Relaxed structures from a DFT study of Al on Si's site next to B on Si's site in SiO2 (P3221)

They can include metastable forms and reference structures, such as a clean host or a free molecule. Learned potentials proposed many of the starting structures, and made any amorphous part.

A periodic cell (AlBO96Si46, charge -1, net moment 1 μB), relaxed in HSE06:
144
Lattice="-12.4556 4.3147 0 -2.4911 -12.9442 0 7.4733 4.3147 10.9336" pbc="T T T"
Si -8.667 -6.405 0.035
Si -6.177 -2.023 0.042
O -12.222 -6.059 0.649
O -4.754 -10.428 0.71
O -7.241 -6.151 0.738
O -2.275 -6.066 0.736
O -9.724 -1.794 0.717
O -4.755 -1.746 0.744
O -12.223 2.454 0.683
O -7.239 2.531 0.679
O -2.26 -11.098 1.05
O -4.743 -6.889 1.073
O -12.226 -2.469 1.119
O -7.238 -2.522 1.147
O -2.271 -2.532 1.071
O -9.723 1.801 1.119
O -4.751 1.786 1.084
O -9.75 -6.796 1.158
Si -3.661 -10.864 1.811
Si -6.143 -6.625 1.82
Si -11.202 -6.534 1.805
Si -1.189 -6.525 1.831
Si -8.665 -2.25 1.846
Si -3.662 -2.236 1.824
Si -6.176 2.036 1.791
Si -11.148 2.065 1.826
O -6.644 0.645 2.438
O -6.621 -7.985 2.538
O -11.72 -7.889 2.478
O -1.651 -7.891 2.549
O -9.162 -3.62 2.539
O -4.157 -3.599 2.526
O 0.853 -3.615 2.553
O -1.652 0.742 2.568
O -3.516 -9.695 2.908
O -5.968 -5.466 2.928
O -11.086 -5.372 2.922
O -1.054 -5.37 2.948
O -3.479 -1.091 2.941
O 1.415 -1.074 2.917
O -6.032 3.183 2.918
O -8.527 -1.103 2.961
Si -7.589 -8.666 3.641
Si -2.599 -8.6 3.641
Si -10.116 -4.309 3.642
Si -5.066 -4.336 3.633
Si -7.537 -0.003 3.629
Si -10.111 4.357 3.647
Si -0.101 -4.286 3.663
Si -2.588 0.031 3.681
O -8.523 -7.53 4.301
O -3.568 -7.518 4.335
O 1.345 1.158 4.279
O -6.039 -3.29 4.363
O -11.034 -3.198 4.36
O -1.025 -3.169 4.358
O -8.356 1.106 4.388
O -3.56 1.088 4.407
O -6.529 -0.751 4.647
O -4.105 -4.997 4.747
O -1.69 -9.28 4.783
O -9.199 -5.037 4.75
O 0.802 -5.001 4.79
O -1.651 -0.663 4.797
O -4.209 3.589 4.786
O -9.176 3.765 4.776
Si -8.696 -6.404 5.439
Si -6.132 -2.083 5.432
Si 1.252 2.262 5.444
Si -3.684 -6.374 5.463
Si 1.3 -6.363 5.483
Si -1.147 -2.026 5.494
Si -3.777 2.228 5.547
Al -8.633 2.327 5.544
O -4.706 -1.851 6.146
O -2.264 -6.152 6.186
O -7.289 -6.112 6.169
O -9.732 -1.791 6.175
O 0.271 -1.763 6.196
O -2.342 2.521 6.242
O 2.677 2.487 6.162
O -6.982 2.637 6.312
O -7.226 -2.493 6.542
O -7.282 6.045 6.532
O -4.784 -6.815 6.554
O 0.237 -6.837 6.604
O -2.214 -2.521 6.602
O -4.837 1.767 6.645
O 0.172 1.807 6.553
O 2.762 -2.469 6.794
Si -6.206 -6.574 7.273
Si -1.192 -6.596 7.304
Si -3.653 -2.283 7.283
Si -8.627 -2.2 7.277
Si 3.768 2.035 7.257
Si -1.231 2.056 7.304
Si 1.31 -2.222 7.359
B -6.049 2.032 7.374
O -6.594 0.816 7.901
O -1.664 -7.964 8.011
O -4.141 -3.653 7.981
O -9.096 -3.556 8.018
O 0.728 -3.576 8.026
O -1.68 0.684 8.017
O 3.282 0.704 8.021
O -4.187 5.001 7.965
O 3.994 -5.323 8.336
O 3.965 3.239 8.315
O -6.054 -5.412 8.385
O -1.083 -5.439 8.418
O -3.54 -1.133 8.408
O -5.993 3.084 8.359
O -1.055 3.2 8.43
O 1.34 -1.053 8.49
Si -7.502 0.117 9.002
Si -5.104 4.218 9.044
Si 2.42 -8.644 9.073
Si -5.109 -4.313 9.091
Si -0.146 -4.337 9.129
Si -2.601 -0.038 9.124
Si 2.341 0.021 9.143
Si -0.129 4.313 9.129
O 1.475 -7.588 9.838
O -6.034 -3.185 9.771
O 3.991 -3.159 9.782
O 1.443 1.159 9.844
O -6.043 5.301 9.805
O -1.071 5.435 9.797
O -1.097 -3.302 9.912
O -3.529 1.032 9.88
O -6.61 -0.64 10.136
O 5.847 3.536 10.14
O 0.843 -5.054 10.181
O -4.196 -5.004 10.226
O -1.637 -0.746 10.206
O -4.113 3.58 10.157
O 3.278 -0.669 10.262
O 0.789 3.653 10.278
Si 1.316 -6.401 10.917
Si -6.17 -2 10.865
Si 3.803 -2.045 10.916
Si -3.666 2.246 10.929
Si 6.296 2.178 10.885
Si -1.198 6.582 10.927

A periodic cell (AlBO96Si46, charge -2), relaxed in HSE06:
144
Lattice="-12.4556 4.3147 0 -2.4911 -12.9442 0 7.4733 4.3147 10.9336" pbc="T T T"
Si -6.134 -10.657 0.031
Si -6.178 -2.053 0.007
Si -1.181 -2.052 0.016
Si -8.752 -6.398 0.124
Al -13.464 -6.305 0.112
O -4.73 -10.389 0.747
O -7.243 -6.111 0.691
O -2.277 -6.122 0.699
O -9.751 -1.803 0.693
O -4.754 -1.818 0.722
O -12.222 2.518 0.722
O -7.212 2.491 0.67
O -11.923 -6.088 0.793
O -4.761 -6.838 1.118
O -12.236 -2.544 1.092
O -7.259 -2.502 1.11
O -2.257 -2.523 1.127
O -9.717 1.812 1.077
O -4.729 1.789 1.121
O -2.218 -11.13 1.265
O -9.697 -6.794 1.318
Si -6.194 -6.571 1.81
Si -1.195 -6.585 1.802
B -11.089 -6.536 1.818
Si -8.693 -2.27 1.82
Si -3.68 -2.272 1.835
Si -6.162 2.049 1.806
Si -11.112 2.118 1.823
Si -3.638 -10.866 1.861
O -11.541 -7.822 2.445
O -6.669 -7.929 2.536
O -9.163 -3.626 2.518
O -4.152 -3.639 2.543
O -6.657 0.682 2.505
O -1.692 -7.908 2.562
O -1.747 0.733 2.552
O -11.58 0.754 2.557
O -11.001 -5.535 2.937
O -6.035 -5.42 2.939
O -1.017 -5.382 2.871
O -8.55 -1.092 2.92
O 1.512 -1.018 2.888
O -6.029 3.186 2.939
O -3.606 -9.703 3.007
O -3.564 -1.118 2.951
Si -9.968 4.445 3.521
Si -7.59 -8.648 3.645
Si -10.102 -4.427 3.583
Si -0.065 -4.321 3.619
Si -7.606 0.006 3.623
Si -2.622 -8.623 3.667
Si -5.108 -4.321 3.653
Si -2.627 -0.009 3.656
O -6.043 -3.203 4.335
O -8.526 1.122 4.326
O 1.496 1.138 4.325
O -8.512 -7.594 4.421
O -3.536 -7.497 4.375
O -10.994 -3.299 4.364
O -1.011 -3.252 4.367
O -3.584 1.03 4.428
O 0.863 -5.072 4.7
O -9.083 -5.024 4.713
O -6.672 -0.693 4.737
O -1.662 -0.728 4.73
O -4.124 3.583 4.721
O -9.112 3.669 4.687
O -1.69 -9.301 4.797
O -4.188 -4.999 4.791
Si 1.326 -6.433 5.438
Si -8.679 2.313 5.412
Si 1.313 2.259 5.447
Si -8.652 -6.372 5.458
Si -3.685 -6.358 5.497
Si -1.188 -2.079 5.459
Si -6.18 -2.048 5.456
Si -3.691 2.239 5.488
O -4.753 -1.781 6.15
O -7.265 2.563 6.149
O -7.229 -6.117 6.178
O -2.267 -6.075 6.207
O -9.736 -1.816 6.192
O 0.205 -1.787 6.201
O -2.273 2.484 6.211
O 2.697 2.546 6.225
O -2.279 -2.548 6.541
O 2.696 -2.482 6.521
O 0.226 1.749 6.538
O -4.748 -6.855 6.6
O 0.224 -6.832 6.553
O -7.243 -2.507 6.57
O -4.783 1.843 6.6
O -7.241 6.164 6.59
Si -6.173 -6.578 7.305
Si -1.172 -6.545 7.296
Si -3.695 -2.283 7.267
Si -8.648 -2.238 7.313
Si 1.305 -2.228 7.292
Si -1.17 2.013 7.292
Si -6.223 2.083 7.282
Si 3.798 2.101 7.306
O -4.172 -3.668 7.915
O -1.654 -7.91 8.006
O 3.34 -7.929 8.013
O -6.716 0.72 7.953
O -1.641 0.661 8.025
O 3.355 0.737 8.043
O -4.18 4.991 7.99
O 0.814 -3.555 8.061
O -6.034 -5.443 8.421
O -1.007 -5.394 8.409
O 3.937 -5.397 8.417
O -3.529 -1.122 8.369
O 1.472 -1.05 8.375
O -6.093 3.24 8.404
O -0.995 3.186 8.388
O 3.929 3.262 8.418
Si 2.398 -8.6 9.13
Si -5.106 -4.289 9.103
Si -2.603 -0.047 9.129
Si 2.393 0.029 9.125
Si -5.118 4.308 9.11
Si -0.093 4.31 9.105
Si -0.125 -4.274 9.169
Si -7.57 0.019 9.153
O 1.472 -7.489 9.833
O -5.999 -3.199 9.778
O 3.876 -3.163 9.759
O -3.539 1.094 9.778
O 1.429 1.12 9.813
O -6.032 5.421 9.831
O -1.056 5.377 9.818
O -1.102 -3.241 9.907
O -4.1 -5.034 10.138
O -1.69 -0.732 10.25
O -4.188 3.59 10.211
O 0.851 3.634 10.227
O 5.791 3.618 10.248
O 0.83 -4.986 10.26
O 3.291 -0.665 10.267
O -6.633 -0.548 10.276
Si 3.771 -2.063 10.924
Si -3.695 2.222 10.912
Si -1.17 6.58 10.897

A periodic cell (AlBO96Si46, charge -1, net moment 1 μB), relaxed in DD-r2SCAN (41.7% exact exchange):
144
Lattice="-12.2604 4.2471 0 -2.4521 -12.7414 0 7.3562 4.2471 10.7833" pbc="T T T"
Si -8.524 -6.278 0.036
Si -10.956 -2.011 -0.001
Si -6.063 -1.974 0.037
O -11.981 -5.968 0.613
O -11.984 2.431 0.638
O -7.077 2.488 0.643
O -4.635 -10.263 0.661
O -7.084 -6.06 0.689
O -2.183 -5.967 0.687
O -9.524 -1.764 0.667
O -4.628 -1.728 0.692
O -2.181 -10.915 1.084
O -4.617 -6.766 1.107
O -2.179 -2.502 1.105
O -4.628 1.743 1.119
O -9.527 1.776 1.142
O -9.551 -6.703 1.184
O -7.077 -2.483 1.164
O -11.982 -2.442 1.151
Si -3.599 -10.712 1.792
Si -11.011 -6.461 1.786
Si -6.036 -6.538 1.801
Si -1.154 -6.451 1.809
Si -8.517 -2.241 1.817
Si -3.589 -2.232 1.802
Si -10.962 2.014 1.803
Si -6.065 1.975 1.776
O -11.557 -7.814 2.412
O -6.561 0.589 2.382
O -6.534 -7.898 2.476
O -1.653 -7.816 2.472
O -9.042 -3.607 2.463
O -4.108 -3.595 2.454
O 0.807 -3.598 2.476
O -1.658 0.691 2.5
O -3.503 -9.577 2.914
O -5.916 -5.41 2.931
O -10.932 -5.337 2.925
O -3.455 -1.12 2.943
O 1.366 -1.097 2.923
O -5.958 3.089 2.922
O -1.062 -5.336 2.953
O -8.419 -1.131 2.957
Si -7.491 -8.533 3.598
Si -2.594 -8.461 3.593
Si -5.022 -4.26 3.585
Si -9.979 -4.245 3.593
Si -0.125 -4.223 3.614
Si -7.464 0.003 3.581
Si -2.579 0.025 3.636
Si -9.986 4.294 3.602
O -8.412 -7.38 4.214
O -3.536 -7.344 4.236
O -5.969 -3.166 4.248
O 1.294 1.189 4.18
O -10.884 -3.114 4.266
O -1.036 -3.089 4.267
O -8.288 1.145 4.256
O -3.539 1.098 4.324
O -9.066 -4.918 4.721
O -4.086 -4.868 4.733
O -6.484 -0.673 4.657
O -1.698 -9.091 4.759
O 0.778 -4.881 4.757
O -1.645 -0.618 4.767
O -4.16 3.569 4.764
O -9.069 3.764 4.761
Si -8.541 -6.282 5.368
Si -3.615 -6.242 5.393
Si 1.297 -6.242 5.408
Si -6.028 -2.016 5.363
Si -1.12 -1.979 5.421
Si 1.244 2.253 5.369
Si -3.701 2.211 5.483
Al -8.512 2.313 5.459
O -4.589 -1.808 6.026
O 2.684 2.46 6.032
O -7.12 -6.019 6.051
O -2.18 -6.04 6.061
O -9.526 -1.766 6.051
O 0.307 -1.743 6.084
O -2.247 2.477 6.113
O -6.847 2.6 6.185
O -4.653 -6.713 6.513
O 0.28 -6.727 6.549
O -7.059 -2.472 6.497
O -2.142 -2.487 6.548
O 0.228 1.771 6.509
O -7.12 5.955 6.483
O -4.702 1.747 6.616
O 2.754 -2.451 6.731
Si -6.09 -6.498 7.18
Si -1.162 -6.513 7.201
Si -3.59 -2.267 7.185
Si -8.476 -2.195 7.18
Si -1.191 1.995 7.206
Si 3.717 1.983 7.156
Si 1.299 -2.223 7.261
B -5.932 1.981 7.293
O -4.111 -3.632 7.835
O -6.509 0.771 7.759
O -4.132 4.875 7.823
O -1.668 -7.879 7.857
O 0.702 -3.577 7.881
O -8.978 -3.547 7.874
O -1.67 0.625 7.872
O 3.199 0.65 7.866
O 3.868 3.147 8.248
O -5.986 -5.371 8.316
O -1.093 -5.398 8.346
O 3.915 -5.28 8.259
O -3.51 -1.156 8.334
O -5.936 3.013 8.278
O 1.299 -1.089 8.409
O -1.062 3.105 8.356
Si -7.407 0.116 8.881
Si -5.055 4.156 8.925
Si 2.344 -8.504 8.955
Si -0.179 -4.267 9.009
Si -5.055 -4.248 8.972
Si -2.59 -0.034 9.002
Si 2.279 0.014 9.014
Si -0.149 4.242 9.002
O -5.966 -3.106 9.616
O 3.9 -3.078 9.623
O -5.974 5.277 9.626
O -1.073 5.38 9.636
O 1.411 -7.41 9.653
O -1.118 -3.191 9.72
O -3.506 1.069 9.695
O 1.392 1.169 9.671
O -6.518 -0.589 10.033
O -4.139 -4.888 10.118
O 0.782 -4.921 10.108
O -1.647 -0.679 10.123
O 5.712 3.535 10.062
O -4.09 3.573 10.072
O 3.213 -0.62 10.15
O 0.769 3.632 10.163
Si -6.06 -1.948 10.724
Si 6.209 2.175 10.74
Si 1.299 -6.274 10.774
Si 3.76 -1.988 10.771
Si -1.163 6.499 10.78

A periodic cell (AlBO96Si46, charge -2), relaxed in DD-r2SCAN (41.7% exact exchange):
144
Lattice="-12.2604 4.2471 0 -2.4521 -12.7414 0 7.3562 4.2471 10.7833" pbc="T T T"
Si -6.024 -10.474 0.03
Si -6.066 -1.996 0.007
Si -1.144 -2.001 0.014
Si -8.609 -6.284 0.124
Al -13.241 -6.182 0.109
O -2.199 -6.021 0.649
O -9.548 -1.777 0.646
O -7.05 2.459 0.622
O -4.605 -10.237 0.698
O -11.691 -5.982 0.745
O -7.095 -6.028 0.65
O -4.63 -1.782 0.671
O -11.975 2.473 0.67
O -4.644 -6.737 1.131
O -12 -2.499 1.114
O -7.093 -2.469 1.134
O -2.171 -2.485 1.148
O -9.508 1.771 1.106
O -4.609 1.758 1.145
O -2.134 -10.972 1.284
O -9.508 -6.695 1.335
Si -3.563 -10.73 1.833
B -10.905 -6.455 1.79
Si -6.086 -6.5 1.784
Si -1.169 -6.505 1.775
Si -8.54 -2.262 1.793
Si -3.608 -2.26 1.806
Si -6.054 1.996 1.781
Si -10.919 2.055 1.799
O -11.388 -7.737 2.364
O -9.035 -3.619 2.441
O -6.579 0.63 2.431
O -6.579 -7.859 2.465
O -1.695 -7.828 2.486
O -4.113 -3.625 2.462
O -11.419 0.694 2.485
O -1.731 0.665 2.474
O -10.858 -5.486 2.928
O -5.968 -5.382 2.932
O -1.035 -5.341 2.874
O -8.44 -1.121 2.918
O -3.532 -1.145 2.948
O 1.471 -1.045 2.887
O -5.961 3.095 2.938
O -3.572 -9.603 2.996
Si -9.975 -4.356 3.531
Si -9.834 4.374 3.47
Si -7.5 -8.513 3.596
Si -2.61 -8.496 3.614
Si -5.053 -4.26 3.596
Si -0.099 -4.252 3.571
Si -7.511 0.002 3.572
Si -2.615 -0.009 3.604
O -10.852 -3.195 4.248
O -5.972 -3.123 4.238
O -8.419 1.135 4.233
O 1.448 1.152 4.238
O -8.406 -7.423 4.314
O -3.514 -7.354 4.28
O -1.032 -3.148 4.256
O -3.559 1.068 4.308
O -8.982 -4.899 4.692
O -4.136 -4.886 4.749
O 0.81 -4.943 4.69
O -1.675 -0.666 4.721
O -6.581 -0.645 4.704
O -4.094 3.576 4.71
O -8.975 3.654 4.653
O -1.684 -9.121 4.762
Si -8.525 2.296 5.338
Si 1.315 -6.308 5.361
Si -8.506 -6.245 5.384
Si -3.613 -6.241 5.418
Si -6.068 -2 5.378
Si -1.163 -2.022 5.385
Si -3.622 2.225 5.411
Si 1.31 2.246 5.374
O -4.63 -1.762 6.027
O -7.096 2.512 6.027
O -7.068 -6.011 6.051
O -2.18 -5.987 6.077
O -9.536 -1.785 6.064
O 0.25 -1.76 6.07
O -2.188 2.438 6.08
O 2.712 2.515 6.097
O -4.627 -6.739 6.548
O 0.273 -6.742 6.502
O -7.083 -2.472 6.513
O -2.193 -2.52 6.496
O 2.703 -2.436 6.471
O 0.277 1.727 6.496
O -4.656 1.795 6.549
O -7.074 6.06 6.544
Si -6.066 -6.49 7.203
Si -1.139 -6.476 7.193
Si -3.624 -2.277 7.17
Si -8.5 -2.227 7.21
Si 1.294 -2.217 7.191
Si -6.106 2.017 7.183
Si -1.139 1.958 7.193
Si 3.755 2.041 7.206
O -4.129 -3.656 7.777
O -6.627 0.659 7.813
O -4.139 4.878 7.839
O -1.651 -7.839 7.852
O 3.259 -7.847 7.863
O 0.773 -3.545 7.908
O -1.638 0.607 7.879
O 3.274 0.675 7.883
O -5.973 -5.39 8.343
O -1.017 -5.361 8.331
O 3.851 -5.355 8.339
O -3.501 -1.148 8.292
O 1.412 -1.076 8.303
O -6.015 3.144 8.321
O -1.017 3.098 8.314
O 3.846 3.159 8.348
Si 2.336 -8.471 9.006
Si -5.06 -4.217 8.979
Si -0.15 -4.216 9.042
Si -2.588 -0.051 9.005
Si -7.478 0.016 9.03
Si 2.325 0.026 8.995
Si -5.061 4.24 8.981
Si -0.123 4.242 8.979
O -5.937 -3.095 9.597
O 3.79 -3.076 9.586
O -3.507 1.108 9.613
O 1.385 1.147 9.638
O -1.062 5.344 9.638
O 1.421 -7.342 9.664
O -1.117 -3.163 9.739
O -5.963 5.37 9.659
O -4.077 -4.908 10.05
O -1.68 -0.683 10.144
O -4.135 3.574 10.101
O 0.807 3.619 10.126
O 5.688 3.601 10.143
O 0.8 -4.873 10.153
O 3.216 -0.617 10.156
O -6.558 -0.493 10.179
Si -1.139 6.503 10.75
Si 3.723 -2.01 10.769
Si -3.622 2.208 10.762

A periodic cell (AlBO96Si46, charge -1, net moment 1 μB), relaxed in r2SCAN:
144
Lattice="-12.2978 4.2601 0 -2.4596 -12.7802 0 7.3787 4.2601 10.8319" pbc="T T T"
Si -8.543 -6.285 0.033
Si -6.077 -1.974 0.031
O -4.617 -10.28 0.637
O -11.987 -5.985 0.596
O -9.533 -1.746 0.644
O -11.993 2.452 0.625
O -7.07 2.5 0.624
O -7.075 -6.065 0.662
O -2.16 -5.973 0.663
O -4.616 -1.731 0.667
O -2.158 -10.962 1.117
O -4.601 -6.792 1.144
O -2.158 -2.524 1.135
O -9.547 -6.737 1.211
O -11.992 -2.464 1.178
O -7.079 -2.493 1.186
O -4.61 1.746 1.153
O -9.529 1.765 1.169
Si -3.604 -10.757 1.8
Si -6.051 -6.565 1.808
Si -11.032 -6.498 1.795
Si -1.153 -6.485 1.816
Si -3.596 -2.254 1.808
Si -8.542 -2.244 1.823
Si -10.986 2.01 1.817
Si -6.074 1.973 1.789
O -11.585 -7.873 2.405
O -9.079 -3.632 2.449
O -4.128 -3.64 2.44
O -6.575 0.565 2.379
O -6.566 -7.946 2.461
O -1.668 -7.873 2.453
O -11.494 0.62 2.464
O -1.672 0.659 2.482
O -3.542 -9.63 2.954
O -10.982 -5.372 2.958
O -5.966 -5.441 2.969
O -1.086 -5.376 2.99
O -8.468 -1.136 2.989
O -3.495 -1.146 2.978
O 1.363 -1.124 2.969
O -6.003 3.087 2.959
Si -7.53 -8.553 3.614
Si -2.614 -8.491 3.608
Si -10.022 -4.252 3.606
Si -5.053 -4.274 3.602
Si -0.138 -4.239 3.63
Si -7.494 0.011 3.603
Si -2.603 0.022 3.648
Si -10.008 4.3 3.63
O -8.461 -7.379 4.214
O -3.564 -7.35 4.234
O -6.01 -3.156 4.244
O 1.292 1.203 4.183
O -10.945 -3.105 4.261
O -1.066 -3.083 4.26
O -3.577 1.12 4.314
O -8.322 1.182 4.261
O -6.511 -0.646 4.709
O -1.703 -9.096 4.797
O -9.094 -4.895 4.762
O -4.107 -4.858 4.776
O 0.776 -4.867 4.803
O -1.659 -0.595 4.808
O -4.172 3.615 4.801
O -9.078 3.805 4.813
Si -8.56 -6.281 5.393
Si -3.617 -6.252 5.417
Si 1.307 -6.251 5.432
Si -6.041 -2.013 5.391
Si -1.119 -1.978 5.443
Si 1.259 2.268 5.393
Si -3.712 2.23 5.5
Al -8.491 2.343 5.511
O -4.575 -1.805 6.032
O 2.719 2.487 6.044
O -7.109 -6.018 6.051
O -2.157 -6.042 6.064
O -9.526 -1.765 6.052
O 0.334 -1.741 6.084
O -2.235 2.489 6.119
O -6.837 2.613 6.23
O -7.11 5.981 6.543
O 0.309 -6.757 6.603
O -4.636 -6.747 6.566
O -7.052 -2.496 6.554
O -2.122 -2.509 6.599
O 0.254 1.766 6.556
O -4.7 1.745 6.662
O 2.79 -2.477 6.774
Si -6.101 -6.526 7.208
Si -1.159 -6.541 7.233
Si -3.594 -2.288 7.218
Si -8.496 -2.218 7.213
Si -1.19 1.987 7.236
Si 3.735 1.983 7.194
Si 1.314 -2.245 7.284
B -5.984 1.979 7.292
O -4.127 -3.675 7.849
O -6.538 0.743 7.775
O -4.157 4.862 7.823
O -1.682 -7.93 7.863
O -9.014 -3.594 7.883
O 0.701 -3.62 7.884
O -1.678 0.594 7.882
O 3.207 0.623 7.879
O 3.902 -5.323 8.325
O -5.993 3.005 8.333
O 3.851 3.136 8.325
O -6.024 -5.411 8.379
O -1.117 -5.435 8.409
O -3.541 -1.182 8.395
O -1.089 3.095 8.414
O 1.284 -1.115 8.459
Si -7.444 0.11 8.924
Si 2.335 -8.526 9.002
Si -5.081 -4.265 9.015
Si -0.19 -4.277 9.046
Si -2.61 -0.035 9.042
Si -5.092 4.181 8.956
Si -0.161 4.253 9.038
Si 2.273 0.009 9.051
O -6.006 -3.104 9.641
O -6.016 5.327 9.641
O 1.39 -7.404 9.672
O -1.144 -3.175 9.732
O 3.883 -3.079 9.652
O -3.54 1.092 9.71
O 1.369 1.183 9.689
O -1.099 5.409 9.657
O -6.541 -0.568 10.104
O -4.129 3.605 10.129
O 5.722 3.587 10.145
O -4.153 -4.878 10.188
O 0.779 -4.897 10.181
O -1.658 -0.647 10.196
O 3.217 -0.598 10.216
O 0.773 3.669 10.221
Si 1.31 -6.274 10.824
Si 3.777 -1.986 10.821
Si -6.07 -1.949 10.776
Si 6.234 2.2 10.794
Si -3.61 2.252 10.827
Si -1.158 6.524 10.83

A periodic cell (AlBO96Si46, charge -2), relaxed in r2SCAN:
144
Lattice="-12.2978 4.2601 0 -2.4596 -12.7802 0 7.3787 4.2601 10.8319" pbc="T T T"
Si -6.039 -10.497 0.028
Si -6.077 -1.991 0.007
Si -1.14 -1.995 0.014
Si -8.631 -6.293 0.123
Al -13.278 -6.193 0.106
O -7.092 -6.042 0.63
O -2.179 -6.024 0.632
O -9.548 -1.77 0.629
O -11.982 2.492 0.648
O -7.045 2.48 0.605
O -4.594 -10.26 0.675
O -11.706 -5.993 0.731
O -4.614 -1.773 0.65
O -12.008 -2.512 1.145
O -9.509 1.76 1.136
O -4.631 -6.767 1.158
O -7.084 -2.486 1.164
O -2.149 -2.501 1.177
O -4.599 1.754 1.172
O -2.117 -11.023 1.305
O -9.516 -6.722 1.359
Si -3.569 -10.778 1.837
B -10.936 -6.483 1.793
Si -6.099 -6.532 1.791
Si -1.168 -6.535 1.785
Si -8.557 -2.279 1.803
Si -3.612 -2.277 1.814
Si -10.946 2.048 1.809
Si -6.068 1.993 1.791
O -11.432 -7.786 2.35
O -9.063 -3.658 2.431
O -4.132 -3.666 2.447
O -6.603 0.605 2.422
O -6.599 -7.914 2.456
O -1.704 -7.885 2.47
O -1.744 0.635 2.457
O -11.464 0.664 2.471
O -1.065 -5.379 2.918
O 1.455 -1.071 2.928
O -3.604 -9.655 3.027
O -10.912 -5.522 2.961
O -6.01 -5.417 2.967
O -3.566 -1.17 2.987
O -8.486 -1.142 2.957
O -6.002 3.088 2.975
Si -10.019 -4.369 3.547
Si -9.875 4.386 3.487
Si -7.536 -8.536 3.613
Si -2.631 -8.526 3.627
Si -5.08 -4.274 3.61
Si -0.116 -4.264 3.59
Si -7.544 0.002 3.592
Si -2.637 -0.008 3.619
O -10.91 -3.181 4.24
O -6.01 -3.115 4.235
O -8.466 1.156 4.233
O 1.426 1.169 4.239
O -8.457 -7.423 4.307
O -3.55 -7.361 4.27
O -1.062 -3.135 4.251
O -3.595 1.094 4.302
O -9.02 -4.881 4.74
O 0.804 -4.925 4.742
O -9.003 3.695 4.699
O -1.695 -9.122 4.804
O -4.151 -4.874 4.789
O -6.602 -0.618 4.75
O -1.687 -0.635 4.768
O -4.115 3.619 4.76
Si -8.527 -6.251 5.409
Si -3.618 -6.253 5.437
Si 1.325 -6.315 5.385
Si -6.078 -1.997 5.403
Si -1.159 -2.014 5.41
Si -3.626 2.244 5.435
Si -8.541 2.315 5.366
Si 1.32 2.264 5.4
O -4.614 -1.761 6.034
O -7.084 2.529 6.032
O -7.062 -6.018 6.055
O -2.158 -6.001 6.076
O -9.536 -1.779 6.068
O 0.284 -1.753 6.068
O -2.164 2.459 6.08
O 2.751 2.537 6.099
O 2.743 -2.451 6.53
O -4.614 -6.773 6.596
O 0.304 -6.775 6.557
O -7.077 -2.493 6.565
O -2.167 -2.533 6.555
O 0.308 1.728 6.554
O -4.637 1.787 6.606
O -7.066 6.065 6.598
Si -6.077 -6.52 7.233
Si -1.137 -6.509 7.223
Si -3.627 -2.294 7.206
Si -8.52 -2.245 7.243
Si 1.304 -2.234 7.222
Si -6.114 2.01 7.217
Si -1.138 1.957 7.226
Si 3.772 2.034 7.237
O -4.14 -3.695 7.795
O -6.65 0.631 7.825
O -1.662 -7.895 7.862
O -9.036 -3.64 7.875
O 0.768 -3.588 7.914
O -1.652 0.583 7.888
O 3.273 0.645 7.889
O -4.156 4.865 7.851
O -6.009 -5.425 8.401
O -1.048 -5.399 8.389
O 3.841 -5.39 8.4
O -3.537 -1.167 8.355
O 1.385 -1.1 8.366
O -6.052 3.133 8.383
O -1.049 3.092 8.378
O 3.836 3.144 8.411
Si 2.329 -8.499 9.046
Si -5.088 -4.228 9.02
Si -2.607 -0.049 9.047
Si 2.317 0.024 9.034
Si -5.086 4.254 9.022
Si -0.137 4.256 9.02
Si -0.166 -4.23 9.079
Si -7.509 0.015 9.072
O -5.979 -3.083 9.614
O 3.783 -3.07 9.608
O -3.54 1.132 9.637
O 1.399 -7.349 9.683
O 1.369 1.169 9.66
O -6.004 5.406 9.68
O -1.086 5.383 9.657
O -1.146 -3.154 9.756
O -4.099 -4.892 10.125
O 0.796 -4.861 10.217
O -1.682 -0.652 10.209
O 3.222 -0.592 10.22
O -6.578 -0.468 10.245
O -4.149 3.617 10.172
O 5.702 3.643 10.213
O 0.803 3.659 10.194
Si 3.741 -2.006 10.816
Si -3.625 2.229 10.813
Si -1.138 6.535 10.8
